Simulation summary

TiWCN [P3], neutral Ti vacancy (site 3 of 3), 36-atom cell, from the pure elements by MACE-MPA-0 (machine-learned potential) -> defect formation energy 4.8 eV
BaPdRhGe2 [I-4m2], neutral Ge-on-Rh antisite, 25-atom cell, from the pure elements by r²SCAN -> defect formation energy 1.7 eV
K2YSbS4 [P2/m], neutral Y-on-K antisite (site 1 of 2), 32-atom cell, from the pure elements by r²SCAN -> defect formation energy 0.0 eV
Sb8Te3 [C2/m, no. 12], neutral antimony vacancy (V_Sb) (site 2 of 4), 33-atom cell, Sb-rich growth conditions by r2SCAN+D4 (remark: doubtful: it includes the strain energy of another functional's geometry) -> defect formation energy 1.6 eV